DFT results

With r²SCAN + harmonic transition-state theory, we obtain for H interstitial migration in titanium aluminide (TiAl) (P4/mmm, No. 123) (without tunneling correction, no direction given) (remark: not checked against measurements; run without spin, though r2SCAN would give the crystal moments) a ratio of deuterium's diffusivity to hydrogen's (100 °C) of 1.17, a ratio of deuterium's diffusivity to hydrogen's (400 °C) of 0.88 and a ratio of deuterium's diffusivity to hydrogen's (800 °C) of 0.78.
With r²SCAN + harmonic transition-state theory, we obtain for H interstitial migration in trimolybdenum silicide (Mo3Si) (Pm-3n, No. 223) (without tunneling correction) (remark: not checked against measurements) a ratio of deuterium's diffusivity to hydrogen's (100 °C) of 0.55, a ratio of deuterium's diffusivity to hydrogen's (400 °C) of 0.69 and a ratio of deuterium's diffusivity to hydrogen's (800 °C) of 0.71.
With r²SCAN + harmonic transition-state theory, we obtain for H migration by the interstitial mechanism in VC (Fm-3m) (no tunneling) (remark: not checked against measurements; run without spin, though r2SCAN would give the crystal moments; most of the impurity would be trapped at vacancies, so a measured diffusivity would be lower) a ratio of deuterium's diffusivity to hydrogen's (100 °C) of 0.36, a ratio of deuterium's diffusivity to hydrogen's (400 °C) of 0.57 and a ratio of deuterium's diffusivity to hydrogen's (800 °C) of 0.66.
With r²SCAN + harmonic transition-state theory, we obtain for H interstitial migration in ruthenium metal (Ru) (P6_3/mmc, No. 194) (without tunneling correction, no direction given) (remark: this method missed its lab check on activation energies) a ratio of deuterium's diffusivity to hydrogen's (100 °C) of 1.32, a ratio of deuterium's diffusivity to hydrogen's (400 °C) of 0.94 and a ratio of deuterium's diffusivity to hydrogen's (800 °C) of 0.80.
With RPBE + harmonic transition-state theory, we obtain for H interstitial migration in cobalt (Co) (Fm-3m, No. 225) (FM order, excluding tunneling contributions) (remark: this method missed its lab check on activation energies) a ratio of deuterium's diffusivity to hydrogen's (100 °C) of 1.16, a ratio of deuterium's diffusivity to hydrogen's (400 °C) of 0.87 and a ratio of deuterium's diffusivity to hydrogen's (800 °C) of 0.78.
With r²SCAN + harmonic transition-state theory, we obtain for H interstitial migration in titanium monosilicide (TiSi) (Pnma, No. 62) (without tunneling correction, no direction given) (remark: not checked against measurements) a ratio of deuterium's diffusivity to hydrogen's (100 °C) of 1.07, a ratio of deuterium's diffusivity to hydrogen's (400 °C) of 0.87 and a ratio of deuterium's diffusivity to hydrogen's (800 °C) of 0.78.
Calculations on H migration by the interstitial mechanism in Ti2AlN (P63/mmc) (no tunneling, direction unspecified) with r²SCAN + harmonic transition-state theory (remark: not checked against measurements) yield a ratio of deuterium's diffusivity to hydrogen's (100 °C) of 1.07, a ratio of deuterium's diffusivity to hydrogen's (400 °C) of 0.84 and a ratio of deuterium's diffusivity to hydrogen's (800 °C) of 0.77.